VW₂MnB₄ (space group Pmm2) / DFT (r2SCAN) / average volume per atom: 10 Å3/atom